Simulation summary

* Co(C₄H₆N₈)(N₃)₂(001) surface (space group P-1), top layer N, then H, from the bulk band edges: hybrid DFT (HSE06) IP 6.56 eV
* Cu₂O₇Se₂ (space group Pba2): r2SCAN+rVV10 exfoliation energy normalised by in-plane area 36.8 meV/Å², exfoliation energy 121 meV per atom, vacuum level difference between the two sides of the monolayer 1.92 eV, monolayer thickness t (top to bottom atomic plane) 2.39 Å, interlayer distance in the bulk crystal 3.70 Å
* Ag₅O₄PSe (space group P4/nmm), self-trapped electron polaron: DFT (r2SCAN) (remark: no self-trapped carrier was found) polaron stabilization energy 0.00 eV
* S₄SrY₂ (space group Pnma), Pm-on-Y substitution (Pm_Y), 4c position, (x, y, z) = (0.07, 0.25, 0.39), growth chemical potentials minimizing the defect's E_form: r2SCAN with HSE06 band edges defect formation energy at mid-gap 0.03 eV
* Bi₆O₂₀P₄Sr (space group P-1), Sn-on-Bi substitution (Sn_Bi), crystallographic site 2i, (x, y, z) = (0.19, 0.7, 0.67): DD-RSH-CAM (+/-) charge transition level above the VBM 3.12 eV, (+/-) charge transition level below the CBM 2.92 eV
* AuNa₂Sb (space group Cmcm), Ca-on-Na substitution (Ca_Na), in the growth environment that most promotes this defect: r2SCAN+rVV10 with HSE06 band edges (remark: further charges may be stable) formation energy (charge +1, Fermi level at VBM) -0.25 eV, formation energy (charge 0, Fermi level at VBM) 0.40 eV
* Ga₂Se₂Te (space group I4₁md), Se-on-Ga antisite (Se_Ga): r2SCAN+rVV10 with HSE06 band edges (remark: further charges may be stable) (0/-) charge transition level above the VBM 0.95 eV, (0/-) charge transition level below the CBM 1.57 eV, (-/2-) charge transition level above the VBM 1.68 eV, (-/2-) charge transition level below the CBM 0.84 eV, (2-/3-) charge transition level above the VBM 1.82 eV, (2-/3-) charge transition level below the CBM 0.70 eV
* Mg₃N₄W (space group Pmn2₁), N-on-W antisite (N_W): r2SCAN with HSE06 band edges zero-phonon line energy E_ZPL for capture of a hole by the defect with charge -1 2.61 eV, lattice relaxation energy for hole capture by the -1 charge state 0.75 eV, mean phonon energy ħω for hole capture at q = -1 60 meV, Huang–Rhys factor (lower bound) for hole capture in the -1 charge state 12.4, classical energy barrier for hole capture by multiphonon emission at charge -1 1.16 eV, emission peak energy for radiative hole capture in charge state -1 1.87 eV
* Be2SnGeP4 (space group I-4), (110) surface, ending in P over BeSn, from the bulk band edges: DFT (r2SCAN) electron affinity χ 4.17 eV
* Ga₃Nb₅ (space group I4/mcm), Ga–Nb exchange defect, charge: 0: DFT (r2SCAN) E_f (close antisite pair) 2.46 eV
* AuNdSb(10-14) surface (space group P6₃/mmc), top layer Au, then Sb: DFT (r2SCAN) isotropic surface stress f (tensile positive) 1.0 N/m
* Al₂Ge₂Yb(10-12) surface (space group P-3m1), top layer Ge, then Al: DFT (r2SCAN) outward displacement of the outermost Ge atoms relative to the slab centre 0.01 Å
* DyP₅(010) surface (space group P2₁/m), top layer half a layer of DyP, then P: DFT (r2SCAN) (remark: 4f levels left out) isotropic surface stress f (tensile positive) 1.1 N/m
* MnNi4Ga3 (space group R-3m), (10-11) surface, ending in half a plane of Ga over Ni, Ga, Ni and Mn: DFT (r2SCAN) on-site magnetic moment μ of the outermost Ni atoms 0.52 Bohr magnetons, on-site magnetic moment μ of the outermost Mn atoms 3.67 Bohr magnetons
* As₆Sn₂Sr₅ (space group Pbam), neutral Sn vacancy defect (Vac_Sn), Sn-rich growth conditions: r2SCAN+rVV10 (remark: ends as As on Sn's site beside a vacancy of As) change in net magnetic moment 0.0 Bohr magnetons
* F₅SrY (space group C2/c), F vacancy defect (Vac_F), 8f site, fractional coordinates 0.24, 0.46, 0.6: r2SCAN with HSE06 band edges (remark: further charges may be stable) (+/0) charge transition level above the VBM 7.41 eV, (+/0) charge transition level below the CBM 2.08 eV, (0/-) charge transition level above the VBM 8.28 eV, (0/-) charge transition level below the CBM 1.21 eV
* luzonite Ga3AlAs4 (space group P-43m), interstitial H: r2SCAN with HSE06 band edges (+/-) charge transition level above the VBM 0.89 eV, (+/-) charge transition level below the CBM 0.77 eV
* oP10-chromium tetraboride, dilute O-on-B substitution (O_B): DFT (r2SCAN) (remark: with a chemical potential of -0.15 eV for the replaced atom) solution enthalpy referenced to the pure solute element 1.17 eV
* Be₅Se₂Te₃ (space group I-4m2), Co-on-Be substitution (Co_Be), 4e site, x = 0, y = 0, z = 0.2, in the growth limit that most favours the defect: r2SCAN with HSE06 band edges (remark: further charges may be stable) formation energy (charge +2, Fermi level at VBM) 1.34 eV, formation energy (charge +1, Fermi level at VBM) 0.70 eV, formation energy (charge 0, Fermi level at VBM) 0.51 eV, formation energy (charge -1, Fermi level at VBM) 2.29 eV, formation energy (charge -2, Fermi level at VBM) 5.70 eV
* alpha-quartz silicon dioxide (space group P3₂21), O vacancy defect (Vac_O): DFT (r2SCAN) (2+/0) charge transition level above the VBM 1.61 eV, (0/-) charge transition level above the VBM 6.79 eV
* AlGa₇Sb₈(100) surface (space group F-43m), top layer half a layer of Ga, then 4 Sb: r2SCAN+rVV10 outward displacement of the outermost Ga atoms relative to the slab centre -1.31 Å
* bixbyite yttrium(III) oxide, diffusion of interstitial Zn, neutral: RPA+ on HSE06's orbitals (remark: In r2SCAN a form with the displaced host atom further from the guest, or the host further rearranged, lies up to 0.4 eV below the lowest compact form; this method missed its lab check) 3D migration barrier 0.32 eV
* Ag₂CdS₄Sn (space group Pc), Sb-on-Sn substitution (Sb_Sn): r2SCAN+rVV10 with HSE06 band edges (remark: further charges may be stable) emission bandwidth at 300 K for hole capture by a center of charge -1 0.38 eV
* B₂O₅Pb₂ (space group P1), Bi-on-Pb substitution (Bi_Pb), 1a site (0.75, 0.49, 0.17), most favorable growth conditions for the defect: r2SCAN with HSE06 band edges (remark: further charges may be stable) defect formation energy at mid-gap 0.02 eV
* N₆OP₄ (space group Pnnm), Cl-on-O substitution (Cl_O): hybrid DFT (HSE06) (+/0) charge transition level above the VBM 2.77 eV, (+/0) charge transition level below the CBM 3.24 eV, (0/-) charge transition level above the VBM 2.81 eV, (0/-) charge transition level below the CBM 3.21 eV
* GaK₃Te₃(011) surface (space group P2₁/c), top layer Te, then K and Ga, from the bulk band edges: r2SCAN+rVV10 electron affinity χ 3.03 eV
* Ag₂Ga₂STe₃(110) surface (space group C2), top layer Ag, then Te, from the bulk band edges: r2SCAN+rVV10 electron affinity χ 4.14 eV
* Mo₃O₈Zn₂(11-20) surface (space group P6₃mc), top layer O, then half a layer of O and Mo: r2SCAN+U outward displacement of the outermost O atoms relative to the slab centre 0.00 Å
* CaAlSiO4F (space group C2/c), Ca vacancy: r2SCAN with HSE06 band edges E_ZPL (electron capture, initial charge -1) 4.63 eV, Franck–Condon shift for electron capture at charge -1 1.45 eV, average phonon energy ⟨ħω⟩ for electron trapping at a defect of charge -1 77 meV, lower limit on the Huang–Rhys factor for electron capture by a center of charge -1 18.8, classical nonradiative multiphonon (NMP) barrier for electron capture in charge state -1 1.76 eV, vertical emission energy for radiative electron capture by the -1 state 3.19 eV
* hexagonal La2O3 (space group P-3m1), Ta on La's site: r2SCAN with HSE06 band edges (remark: further charges may be stable) zero-phonon line energy E_ZPL for capture of a hole by the defect with charge +1 4.23 eV, lattice relaxation energy for hole capture by the +1 charge state 1.37 eV, mean phonon energy ħω for hole capture at q = +1 52 meV, classical energy barrier for hole capture by multiphonon emission at charge +1 1.51 eV, emission peak energy for radiative hole capture in charge state +1 2.87 eV, emission bandwidth at 300 K for hole capture by a center of charge +1 0.72 eV
* beta-tantalum oxide nitride (space group P2₁/c), O vacancy defect (Vac_O): r2SCAN with HSE06 band edges (remark: further charges may be stable) no. of unpaired e⁻ (charge +2) 0.00, no. of unpaired e⁻ (charge +1) 1, no. of unpaired e⁻ (charge 0) 0.00
* Mg2TiO4 (space group P4122), interstitial H: r2SCAN with HSE06 band edges emission bandwidth at 300 K for hole capture by a center of charge 0 0.71 eV